Relaxed structures from a DFT study of these cases:
- the reaction Hf(NMe2)3* + F* + HNMe2(g) → Hf(NMe2)4* + HF(g) at a top Hf atom (originally bonded to 6 F; already out on the surface, 6.3 Å from its lattice site) on fluorinated monoclinic HfO2(-111), with 18.3 F per nm²
- the reaction Hf(NMe2)4* → Hf vacancy + Hf(NMe2)4(g) at a top Hf atom (originally bonded to 6 F; already out on the surface, 6.3 Å from its lattice site) on fluorinated monoclinic HfO2(-111), with 18.3 F per nm²
- the reaction Hf* + 4 F* → Hf vacancy + HfF4(g) at a top Hf atom (originally bonded to 6 F; already out on the surface, 6.3 Å from its lattice site) on fluorinated monoclinic HfO2(-111), with 18.3 F per nm²
- the reaction Hf* + 4 F* + 4 HNMe2(g) → Hf vacancy + Hf(NMe2)4(g) + 4 HF(g) at a top Hf atom (originally bonded to 6 F; already out on the surface, 6.3 Å from its lattice site) on fluorinated monoclinic HfO2(-111), with 18.3 F per nm²
- the reaction Hf(NMe2)3* + F* + Ga(NMe2)3(g) → Hf(NMe2)4* + GaF(NMe2)2(g) at a top Hf atom (originally bonded to 6 F; already out on the surface, 6.3 Å from its lattice site) on fluorinated monoclinic HfO2(-111), with 18.3 F per nm²
- the reaction Hf* + 4 F* + 4 Ga(NMe2)3(g) → Hf vacancy + Hf(NMe2)4(g) + 4 GaF(NMe2)2(g) at a top Hf atom (originally bonded to 6 F; already out on the surface, 6.3 Å from its lattice site) on fluorinated monoclinic HfO2(-111), with 18.3 F per nm²
- a top Hf atom (originally bonded to 6 F; already out on the surface, 6.3 Å from its lattice site) carrying 3 NMe2 (the surface has 3 F fewer) on fluorinated monoclinic HfO2(-111), with 18.3 F per nm²
- a top Hf atom (originally bonded to 6 F; already out on the surface, 6.3 Å from its lattice site) carrying 4 NMe2 (the surface has 4 F fewer) on fluorinated monoclinic HfO2(-111), with 18.3 F per nm²

They can include metastable forms and reference structures, such as a clean host or a free molecule. Learned potentials proposed many of the starting structures, and made any amorphous part.

A slab (C8F44H24Hf36N4O48), relaxed in r2SCAN+rVV10 with the first 48 atoms held:
164
Lattice="11.8704 0 0 -4.9449 11.0328 0 0 0 30" pbc="T T F"
F 9.338 1.95 6.002
F 3.736 5.632 6
F -1.868 9.308 6
F 6.496 1.331 6.55
F 0.893 5.012 6.549
F 7.156 8.689 6.55
F 2.478 2.904 6.79
F 8.741 6.584 6.793
F 3.136 10.257 6.793
F -0.059 2.375 6.91
F 6.208 6.051 6.912
F 0.603 9.726 6.913
F 7.902 3.656 7.112
F 2.297 7.333 7.113
F -3.308 11.009 7.113
F 10.588 0.273 7.436
F 4.982 3.952 7.436
F -0.624 7.63 7.437
O 4.238 0.622 7.831
Hf 9.644 2.478 7.787
O -1.368 4.301 7.831
Hf 4.039 6.155 7.787
O 4.898 7.978 7.832
Hf -1.566 9.832 7.787
Hf 6.326 0.195 8.047
Hf 0.721 3.875 8.045
Hf 6.986 7.552 8.046
Hf 3.796 2.488 8.232
Hf -1.809 6.166 8.234
Hf 4.457 9.844 8.233
F 8.348 0.873 8.5
F 2.743 4.551 8.499
F -2.862 8.229 8.502
Hf 0.484 0.349 8.714
Hf 6.749 4.027 8.713
Hf 1.143 7.705 8.713
F 1.806 2.053 8.871
O 5.873 2.157 8.941
F 8.072 5.729 8.873
O 0.267 5.835 8.941
F 2.467 9.407 8.875
O 6.533 9.512 8.942
O -0.677 2.062 9.205
O 5.588 5.74 9.205
O -0.017 9.419 9.206
O 8.494 3.226 9.455
O 2.889 6.904 9.455
O -2.716 10.583 9.456
O 3.812 2.913 10.18
O -1.805 6.572 10.182
O 4.48 10.286 10.165
O 6.618 0.201 10.501
O 1 3.884 10.502
O 7.275 7.533 10.538
O 0.213 0.266 10.804
O 6.483 3.942 10.8
O 0.875 7.615 10.814
Hf 5.512 1.972 11.113
Hf -0.135 5.664 11.117
Hf 6.164 9.333 11.111
O 4.202 0.43 11.216
Hf -0.265 2.311 11.248
O 4.859 7.771 11.23
O -1.398 4.076 11.3
Hf 5.973 5.988 11.311
Hf 0.366 9.686 11.305
Hf 8.528 3.458 11.471
Hf 2.937 7.168 11.472
Hf -2.677 10.864 11.522
O 9.672 1.693 11.593
O 4.015 5.365 11.569
O -1.568 9.047 11.558
Hf 8.381 0.126 11.739
Hf 2.773 3.748 11.758
Hf -2.822 7.475 11.771
O 1.721 1.868 12.036
O 2.432 9.196 12.007
O 8.033 5.473 12.06
O 7.267 1.946 12.315
O 1.637 5.603 12.325
O -3.953 9.291 12.321
O 5.097 10.155 12.632
O 4.492 2.845 12.672
O -1.153 6.482 12.675
F -0.216 2.677 13.331
O 5.967 6.318 13.349
O 0.454 10.096 13.327
O 2.673 0.048 13.587
F 8.792 3.611 13.643
O 3.217 7.334 13.64
O 3.105 11.022 13.848
O 2.418 3.666 13.898
O -3.23 7.351 13.867
Hf 7.651 5.449 14.112
F 0.75 7.53 14.077
Hf 2.111 9.199 14.076
O 0.146 0.108 14.224
Hf 1.399 1.695 14.25
Hf 2.086 5.671 14.397
O 6.515 3.79 14.485
F 6.169 8.719 14.526
Hf -3.543 9.389 14.552
Hf 5.161 10.713 14.643
Hf 4.566 3.277 14.675
Hf -1.232 6.955 14.733
O 5.63 1.358 14.801
F 9.666 1.633 14.846
Hf 7.541 1.973 14.759
F 0.168 5.24 14.811
O -1.509 8.934 14.826
O 4.048 5.223 15.042
Hf 4.856 7.076 15.096
Hf -0.715 10.823 15.076
F 3.249 1.777 15.299
F 9.377 5.414 15.284
F 3.87 9.073 15.298
F 6.714 6.329 15.694
F 0.992 9.65 15.706
F 0.762 2.442 15.89
F -2.824 10.839 15.88
F 2.309 6.879 15.96
F 7.6 0.455 16.226
F 8.027 8.541 16.242
F 5.652 10.541 16.488
F -0.668 6.975 16.562
F 4.959 2.97 16.679
N 7.805 2.789 16.833
H 6.541 4.492 17.003
H 8.284 4.861 16.999
F 4.803 7.303 16.972
H 9.91 3.044 17.081
N 4.389 0.139 17.311
H 9.368 1.379 17.32
C 7.519 4.154 17.316
C 9.101 2.419 17.476
H 3.12 1.862 17.557
H 0.264 9.214 17.697
H -1.511 9.292 17.662
H 3.731 10.195 17.675
Hf 6.267 1.327 17.786
H 2.378 0.328 18.007
C 3.309 0.896 18.013
C -0.597 9.821 17.955
H 7.529 4.161 18.408
H 2.779 8.928 18.456
H 9.04 2.599 18.554
C 3.203 9.934 18.582
H 4.181 3.471 18.763
N 2.168 10.904 18.919
H -0.624 9.935 19.041
H 3.596 1.052 19.059
N 5.947 2.499 19.418
H 3.946 9.87 19.389
H 5.353 4.529 19.549
C 4.917 3.519 19.561
H 1.285 9.518 20.243
C 1.639 10.557 20.232
H 7.688 1.897 20.443
H 5.755 0.173 20.516
C 6.877 2.618 20.529
H 4.393 3.402 20.52
H 7.315 3.627 20.57
H 2.418 10.637 21.004
H 6.37 2.456 21.49
